First-principles data

We ran r²SCAN+rVV10 on SnGe2S5 (space group R3m, rhombohedral) and found that its magnetization M is 0.0 μ_B/atom.
When the (10-10) surface plane of Al2WO6 (space group P-31m, trigonal) is calculated with r²SCAN, the surface energy γ is 1.8 J m-2.